First-principles data

AlInB6N6P2 (C2) by r2SCAN+D3(BJ) (remark: doubtful: the cell and its end members may not have kept one structure) => ΔH_mix relative to AlB₃N₃P (Imm2) and InB₃N₃P (Imm2) -30.27 meV/atom